Crystal  System  Theory  Remark  Result
(100) surface of TiN, initially bare, where 5.6 N per nm² are each replaced by 3 F  recoil ejection of F from the surface, F knocked outward at 0° to the surface normal, starting 2.81 Å below the highest atom, 3 F-Ti bonds to the substrate, 0.71 nm² supercell at 0 K  DFT (r2SCAN)  not checked against measurements  frozen-atom removal energy (to take neutral F far away with every atom frozen) 6.70 eV
(-111) facet of monoclinic HfO2 with an added HF loading of 0.8 per nm² on the formerly bare surface  recoil ejection of Hf from the surface, outward normal recoil of Hf (6 Hf-O, 1 Hf-F surface bonds, depth 1.71 Å below the top atom), cell area 1.31 nm², 0 K  RPBE on r2SCAN geometries  not checked against measurements  frozen-atom removal energy (to take neutral Hf far away with every atom frozen) 23.49 eV